{"compound": "amorphous 2:1:2 indium-gallium-zinc oxide", "system": "In atom (bonded to 5 O; 2.86 Å from the defect) at interstitial H (charge -1; as a hydroxyl; nearest metals Zn at 2.4 Å, In at 2.5 Å, Zn at 2.7 Å, In at 2.9 Å and In at 3.0 Å)", "method": "r2SCAN meta-GGA", "remark": "such values missed their lab check, which had only other elements; a learned potential made the glass; it may ionize in a larger cell; metals trap two of the electrons, and in HSE06 such forms are almost never as stable as charge +1", "¹¹⁵In nuclear quadrupole coupling constant (C_Q) [MHz]": 130, "η (EFG)": 0.59}
{"compound": "amorphous 1:1:2 indium-gallium-zinc oxide", "system": "In atom (bonded to 4 O; 3.74 Å from the defect) at an O vacancy holding one H (charge +1; as H on metal; the missing O was bonded to 2 Ga and 1 Zn; nearest metals Ga at 1.8 Å, Zn at 2.2 Å, Ga at 2.9 Å, Zn at 3.1 Å and Zn at 3.2 Å)", "method": "LAK on r2SCAN geometries", "remark": "such values missed their lab check, which had only other elements; a learned potential made the glass; includes a lasting rearrangement of the glass; the sign means little, as η is near 1", "¹¹⁵In nuclear quadrupole coupling constant (C_Q) [MHz]": 260}
{"compound": "amorphous In-Zn oxide (In:Zn = 2:1)", "system": "In atom (bonded to 4 O; to 5 O without the defect; 2.03 Å from the defect) at an O vacancy (charge +2; the missing O was bonded to 3 In; nearest metals In at 2.0 Å, In at 2.5 Å, In at 3.4 Å, In at 3.5 Å and In at 3.7 Å)", "method": "r2SCAN meta-GGA", "remark": "such values missed their lab check, which had only other elements; a learned potential made the glass", "¹¹⁵In nuclear quadrupole coupling constant (C_Q) [MHz]": 350, "η (EFG)": 0.57}
{"compound": "a-InZnO (In:Zn = 5:1)", "system": "In atom (bonded to 6 O; 2.65 Å from the defect) at interstitial H (charge -1; as a hydroxyl; nearest metals In at 2.6 Å, In at 3.0 Å, In at 3.0 Å, In at 3.3 Å and In at 3.3 Å)", "method": "r2SCAN meta-GGA", "remark": "such values missed their lab check, which had only other elements; a learned potential made the glass; the structure isn't a minimum in HSE06; it may ionize in a larger cell; metals trap two of the electrons, and in HSE06 such forms are almost never as stable as charge +1; includes a lasting rearrangement of the glass", "¹¹⁵In nuclear quadrupole coupling constant (C_Q) [MHz]": 83, "η (EFG)": 0.52}
{"compound": "a-InGaO (In:Ga = 2:1)", "system": "In atom (bonded to 6 O; 3.91 Å from the defect) at interstitial H (charge +1; as a hydroxyl; nearest metals In at 2.5 Å, In at 2.6 Å, Ga at 2.6 Å, In at 3.0 Å and In at 3.3 Å)", "method": "HSE06 on r2SCAN geometries", "remark": "such values missed their lab check, which had only other elements; a learned potential made the glass", "¹¹⁵In nuclear quadrupole coupling constant (C_Q) [MHz]": 405}
{"compound": "amorphous In-Ga-Zn oxide (In:Ga:Zn = 3:2:1)", "system": "In atom (with a share of the trapped electrons; neighbours O at 2.14, 2.15, 2.18, 2.24 and 2.39 Å; nearest metal In at 3.11 Å; 1.97 Å from the defect) at an O vacancy with one H 2.8 Å away (charge -1; as H on metal; the missing O was bonded to 4 In; the metals nearest to the vacant site are In at 1.7 Å, In at 2.0 Å, In at 2.2 Å, In at 2.4 Å and Ga at 3.4 Å)", "method": "r2SCAN meta-GGA", "remark": "such values missed their lab check, which had only other elements; a learned potential made the glass; it may ionize in a larger cell; metals trap two of the electrons, and in HSE06 such forms are almost never as stable as charge +1; the sign means little, as η is near 1", "¹¹⁵In nuclear quadrupole coupling constant (C_Q) [MHz]": -175, "η (EFG)": 0.91}
{"compound": "amorphous In-Ga oxide (In:Ga = 1:1)", "system": "In atom (bonded to 6 O; 2.90 Å from the defect) at an O vacancy with one H 2.4 Å away (charge -1; as H on metal; the missing O was bonded to 1 In and 2 Ga; the metals nearest to the vacant site are Ga at 1.3 Å, In at 1.9 Å, Ga at 2.2 Å, Ga at 3.6 Å and In at 3.6 Å)", "method": "LAK on r2SCAN geometries", "remark": "such values missed their lab check, which had only other elements; a learned potential made the glass; metals trap two of the electrons, and in HSE06 such forms are almost never as stable as charge +1", "¹¹⁵In nuclear quadrupole coupling constant (C_Q) [MHz]": 191}
{"compound": "amorphous 10:1:1 indium-gallium-zinc oxide", "system": "In atom (bonded to 5 O; 2.45 Å from the defect) at an O vacancy (charge +2; the missing O was bonded to 4 In; nearest metals In at 2.1 Å, In at 2.2 Å, In at 2.5 Å, In at 2.7 Å and In at 3.0 Å)", "method": "r2SCAN meta-GGA", "remark": "such values missed their lab check, which had only other elements; a learned potential made the glass; includes a lasting rearrangement of the glass", "¹¹⁵In nuclear quadrupole coupling constant (C_Q) [MHz]": 263, "η (EFG)": 0.30}
{"compound": "amorphous 3:1:1 indium-gallium-zinc oxide", "system": "In atom (bonded to 6 O; 3.69 Å from the defect) at interstitial H (charge -1; as a hydroxyl; nearest metals In at 2.4 Å, In at 2.7 Å, In at 2.7 Å, In at 3.0 Å and Ga at 3.2 Å)", "method": "LAK on r2SCAN geometries", "remark": "such values missed their lab check, which had only other elements; a learned potential made the glass; the structure isn't a minimum in HSE06; it may ionize in a larger cell; metals trap two of the electrons, and in HSE06 such forms are almost never as stable as charge +1", "¹¹⁵In nuclear quadrupole coupling constant (C_Q) [MHz]": 279}
{"compound": "a-InGaZnO4 at a low density of 5.53 g/cm³", "system": "In atom (bonded to 6 O; 3.89 Å from the defect) at an O vacancy with one H 2.7 Å away (charge -1; as H on metal; the missing O was bonded to 2 In and 1 Zn; the metals nearest to the vacant site are Zn at 1.7 Å, In at 1.7 Å, In at 2.3 Å, Zn at 3.2 Å and In at 3.3 Å)", "method": "HSE06 on r2SCAN geometries", "remark": "such values missed their lab check, which had only other elements; a learned potential made the glass; metals trap two of the electrons, and in HSE06 such forms are almost never as stable as charge +1; the sign means little, as η is near 1", "¹¹⁵In nuclear quadrupole coupling constant (C_Q) [MHz]": 336}
{"compound": "amorphous 4:1:1 indium-gallium-zinc oxide", "system": "In atom (bonded to 5 O; 2.61 Å from the defect) at interstitial H (charge +1; as a hydroxyl; nearest metals Zn at 2.3 Å, Ga at 2.5 Å, In at 2.6 Å, In at 3.4 Å and In at 3.4 Å)", "method": "HSE06 on r2SCAN geometries", "remark": "such values missed their lab check, which had only other elements; a learned potential made the glass; includes a lasting rearrangement of the glass; the sign means little, as η is near 1", "¹¹⁵In nuclear quadrupole coupling constant (C_Q) [MHz]": -335}
{"compound": "a-InZnO (In:Zn = 1:2)", "system": "In atom (bonded to 5 O and 1 H; to 6 O without the defect; 2.33 Å from the defect) at an O vacancy with one H 2.9 Å away (charge -1; as H on metal; the missing O was bonded to 1 In and 3 Zn; the metals nearest to the vacant site are Zn at 1.5 Å, Zn at 1.6 Å, Zn at 1.9 Å, In at 2.7 Å and In at 2.9 Å)", "method": "LAK on r2SCAN geometries", "remark": "such values missed their lab check, which had only other elements; a learned potential made the glass; metals trap two of the electrons, and in HSE06 such forms are almost never as stable as charge +1", "¹¹⁵In nuclear quadrupole coupling constant (C_Q) [MHz]": 296}
{"compound": "amorphous 2:1:3 indium-gallium-zinc oxide", "system": "In atom (bonded to 5 O at 2.06 to 2.21 Å), defect-free, quenched sample 7", "method": "HSE06 on r2SCAN geometries", "remark": "such values missed their lab check, which had only other elements; a learned potential made the glass; the sign means little, as η is near 1", "¹¹⁵In nuclear quadrupole coupling constant (C_Q) [MHz]": -210}
{"compound": "amorphous In2O3", "system": "In atom (bonded to 5 O at 2.09 to 2.21 Å), defect-free, quenched sample 6", "method": "HSE06 on r2SCAN geometries", "remark": "such values missed their lab check, which had only other elements; a learned potential made the glass", "¹¹⁵In nuclear quadrupole coupling constant (C_Q) [MHz]": 333}